Simulation summary

| Formula | Case | Theory | Remark | Anisotropic HFCC b(⁴⁷Ti) in A∥ = A_iso + 2b [MHz] |
|---|---|---|---|---|
| rutile TiO2 | hydrogen in an interstitial position, charge 0, spin 1/2, about C1 symmetry, nucleus: Ti with 6 O at 1.88 to 2.02 Å, 2.83 Å from the atom with the most spin | DD-PBE0 on HSE06 geometries | hardly checked against measurements for such a metal; the orbital term is left out, and may be large | -2.28 |
| monoclinic HfO2 | oxygen monovacancy adjacent to titanium incorporated on the hafnium sublattice, charge -1, spin 1/2, on the O site with 3 Hf at a mean 2.08 Å, about C1 symmetry, nucleus: Ti with 6 O at 2.04 to 2.41 Å, part of the defect and with the most spin | hybrid DFT (HSE06) | transition-metal guests' couplings missed their lab check; the orbital term is left out, and may be large | 15.2 |